hexagonal PaOs3B (No. 187) was studied in r²SCAN+rVV10, where its magnetization M equals 0.0 Bohr magnetons per atom.
hexagonal HfBeSi (No. 187) was studied in r²SCAN+rVV10, where its unscreened plasma frequency along a equals 2.67 eV, its b-axis plasma energy ħω_p equals 2.67 eV, its plasma energy along the c direction equals 2.77 eV and its largest plasma energy ħω_p along any direction equals 2.77 eV.
Within r²SCAN, orthorhombic CaCuO3 (121) (No. 62) is found to have a surface energy γ of 1.0 J/m2.
rhombohedral Ba3Bi3TaO12 (02-21) (No. 166) was studied in r²SCAN, where its surface energy γ equals 0.7 J/m2.